Calculated properties

r²SCAN+U run on cesium rubidium chromium fluoride CsRbCr2F6 in No. 97 finished: magnetic moment = 0.00 μB/atom
DFT (r2SCAN) run on Li2CrMn3As3 in C2/m finished: largest atomic moment = 3.99 μB, magnetisation = 0.00 T, lead of parallel spins over the best other order = -422 meV per magnetic atom
DFT (PBE) run on Zr3V5N4 in Pmm2 finished: shear modulus = 124 GPa, Young's modulus = 312 GPa
DFT (r2SCAN) run on lithium osmium oxide Li3OsO4 in No. 14 finished: magnetic moment = 0.00 μB/atom
DFT (r2SCAN) run on copper iridium fluoride CuIrF6 in No. 2 finished: density = 6.32 g/cm³, energy above competing phases = -58 meV/atom, cohesive energy = 3.77 eV/atom
r²SCAN+U run on cesium vanadium fluoride Cs2VF5 in No. 123 finished: volume = 21.8 Å³/atom
DFT (r2SCAN) run on protactinium hafnium nitride PaHfN2 in No. 166 finished: volume = 13.2 Å³/atom
hybrid DFT (HSE06) run on cesium rubidium thallium chloride CsRbTlCl3 in No. 139 finished: computed band gap = 4.70 eV